Calculated properties

Q³ α-cristobalite SiO2(101) surface (4.9 SiOH nm⁻²), band of the antisymmetric deformation of CH3 bonded to two Al (2 modes per cell) at the reacting site after the step O-SiMe3* + Al2Me6 → O-Al2Me5* + SiMe4 (earlier: SiMe3(NMe2) binds at O-H and loses NMe2 as HNMe2), 1.6 nm² surface cell by rev-vdW-DF2 (remark: such values missed their lab check in r2SCAN+rVV10; the product may have lower forms) -> harmonic freq. (intensity-weighted avg.) 1381 cm⁻¹